{"compound": "UN2", "space_group": "Fm-3m", "system": "C substituting for N, 1 in 32", "method": "BEEF-vdW", "substitutional energy [eV]": 3.20}
{"compound": "VCoSi", "space_group": "No. 186", "system": "zirconium incorporated on the vanadium sublattice (Zr_{V}), 1 of 12 replaced", "method": "PBEsol", "substitutional energy [eV]": -0.25}
{"compound": "Ti5Co3", "space_group": "No. 123", "system": "palladium incorporated on the cobalt sublattice (Pd_{Co}) (13-fold site), 1 of 12 replaced", "method": "r2SCAN", "substitutional energy [eV]": -0.12}
{"compound": "BaAs2", "space_group": "No. 7", "system": "lead incorporated on the arsenic sublattice (Pb_{As}) (site 4 of 6), 1 of 24 replaced", "method": "SevenNet-l3i5 (machine-learned potential)", "substitutional energy [eV]": 0.68}
{"compound": "FeSi-type ruthenium monosilicide", "space_group": "No. 198", "system": "molybdenum incorporated on the silicon sublattice (Mo_{Si}), 1 of 16 replaced", "method": "PBEsol", "substitutional energy [eV]": 2.29}
{"compound": "LiAlSi", "space_group": "No. 216", "system": "antimony incorporated on the silicon sublattice (Sb_{Si}), 1 of 16 replaced", "method": "N12", "substitutional energy [eV]": 0.50}
{"compound": "tetragonal WO3", "space_group": "P4/ncc", "system": "Cd substituting for W, 1 in 8", "method": "LDA", "remark": "doubtful: it includes the strain energy of another functional's geometry", "substitutional energy [eV]": 12.70}
{"compound": "TiTaAl4", "space_group": "I-4m2", "system": "Ga substituting for Al (next to 8 Al and 4 Ti), 1 in 16", "method": "HSE06", "remark": "doubtful: it includes the strain energy of another functional's geometry", "substitutional energy [eV]": -0.04}
{"compound": "NaCaVO4", "space_group": "No. 63", "system": "titanium incorporated on the vanadium sublattice (Ti_{V}), 1 of 4 replaced", "method": "PBEsol", "substitutional energy [eV]": 1.51}
{"compound": "tantalum disilicide (TaSi2)", "space_group": "No. 151", "system": "tungsten incorporated on the silicon sublattice (W_{Si}), 1 of 18 replaced", "method": "r2SCAN+SOC", "remark": "doubtful: it includes the strain energy of another functional's geometry", "substitutional energy [eV]": 2.49}
{"compound": "MgY2Ag", "space_group": "No. 225", "system": "copper incorporated on the silver sublattice (Cu_{Ag}), 1 of 8 replaced", "method": "PBEsol", "substitutional energy [eV]": 0.45}
{"compound": "trigonal lithium metaniobate", "system": "platinum incorporated on the lithium sublattice (Pt_{Li}), 1 of 14 replaced", "method": "r2SCAN", "substitutional energy [eV]": 7.21}
{"compound": "AuAg2Sn", "space_group": "No. 123", "system": "magnesium incorporated on the silver sublattice (Mg_{Ag}), 1 of 16 replaced", "method": "r2SCAN", "remark": "doubtful", "substitutional energy [eV]": -0.84}
{"compound": "MgZr6Sn", "space_group": "No. 187", "system": "scandium incorporated on the zirconium sublattice (Sc_{Zr}) (site 1 of 2), 1 of 18 replaced", "method": "PBEsol", "substitutional energy [eV]": 0.05}
{"compound": "CoPdAs6", "space_group": "C2/m", "system": "P substituting for As (site 3 of 4), 1 in 24", "method": "r2SCAN+rVV10", "substitutional energy [eV]": -0.04}
{"compound": "gold (Au)", "space_group": "No. 229", "system": "substitutional titanium (Ti_{Au}), 1 of 32 replaced", "method": "BEEF-vdW", "remark": "doubtful: it includes the strain energy of another functional's geometry", "substitutional energy [eV]": -0.72}
{"compound": "stannite-type Cu2CdSnTe4", "system": "magnesium incorporated on the copper sublattice (Mg_{Cu}), 1 of 8 replaced", "method": "r2SCAN+D3(BJ)", "remark": "doubtful: it includes the strain energy of another functional's geometry", "substitutional energy [eV]": -1.04}
{"compound": "In3Ga2AlAs6", "space_group": "P2", "system": "Cd substituting for In (site 2 of 2), 1 in 6", "method": "r2SCAN", "substitutional energy [eV]": 1.00}
{"compound": "barium chromate(V) (Ba3Cr2O8)", "space_group": "No. 166", "system": "strontium incorporated on the barium sublattice (Sr_{Ba}) (6-fold site), 1 of 6 replaced", "method": "r2SCAN", "substitutional energy [eV]": 0.01}
{"compound": "BaAu3Ge", "space_group": "No. 12", "system": "arsenic incorporated on the germanium sublattice (As_{Ge}), 1 of 6 replaced", "method": "SG4", "remark": "doubtful: it includes the strain energy of another functional's geometry", "substitutional energy [eV]": 0.11}
{"compound": "V4GaSiN2", "space_group": "No. 187", "system": "indium incorporated on the vanadium sublattice (In_{V}) (site 1 of 2), 1 of 16 replaced", "method": "PBEsol", "substitutional energy [eV]": 4.44}
{"compound": "beta1-Cu3Al", "system": "gold incorporated on the aluminum sublattice (Au_{Al}), 1 of 8 replaced", "method": "vdW-DF2", "remark": "doubtful: it includes the strain energy of another functional's geometry", "substitutional energy [eV]": 0.88}
{"compound": "ordered Sn0.1875Si0.3125Ge0.5", "space_group": "No. 82", "system": "indium incorporated on the silicon sublattice (In_{Si}) (site 2 of 3), 1 of 10 replaced", "method": "HSE06", "remark": "doubtful: it includes the strain energy of another functional's geometry", "substitutional energy [eV]": 0.67}
{"compound": "IrRhNi2Al4", "space_group": "No. 123", "system": "iron incorporated on the nickel sublattice (Fe_{Ni}), 1 of 8 replaced", "method": "r2SCAN", "remark": "doubtful", "substitutional energy [eV]": 0.73}
{"compound": "Hf2Zr3Se7Te3", "space_group": "No. 1", "system": "arsenic incorporated on the selenium sublattice (As_{Se}) (site 4 of 7), 1 of 14 replaced", "method": "PET-OMat-S (machine-learned potential)", "remark": "doubtful: it includes the strain energy of another functional's geometry", "substitutional energy [eV]": 1.75}
{"compound": "Cu2Sn", "space_group": "P4/nmm", "system": "In substituting for Sn, 1 in 8", "method": "HSE06", "remark": "doubtful: it includes the strain energy of another functional's geometry", "substitutional energy [eV]": 0.06}
{"compound": "Ta14AuS2", "space_group": "No. 148", "system": "chlorine incorporated on the sulfur sublattice (Cl_{S}), 1 of 4 replaced", "method": "r2SCAN", "substitutional energy [eV]": 2.55}
{"compound": "Mg3N2", "space_group": "Ia-3", "system": "Pt substituting for Mg, 1 in 24", "method": "r2SCAN+D3(BJ)", "substitutional energy [eV]": 4.04}
{"compound": "β-PbO2", "space_group": "P42/mnm", "system": "Sn substituting for Pb, 1 in 8", "method": "r2SCAN", "substitutional energy [eV]": -2.55}
{"compound": "La6RhSb2", "space_group": "No. 157", "system": "bismuth incorporated on the antimony sublattice (Bi_{Sb}), 1 of 6 replaced", "method": "optB86b-vdW", "remark": "doubtful: it includes the strain energy of another functional's geometry", "substitutional energy [eV]": 0.49}
{"compound": "Ba2AgGa3", "space_group": "No. 69", "system": "potassium incorporated on the barium sublattice (K_{Ba}) (next to 2 Ag and 10 Ga), 1 of 8 replaced", "method": "r2SCAN+rVV10", "remark": "doubtful: it includes the strain energy of another functional's geometry", "substitutional energy [eV]": 1.45}
{"compound": "Cu3Nb2O8", "space_group": "No. 2", "system": "cerium incorporated on the niobium sublattice (Ce_{Nb}), 1 of 4 replaced", "method": "PBEsol", "remark": "not the ground state; doubtful", "substitutional energy [eV]": -0.26}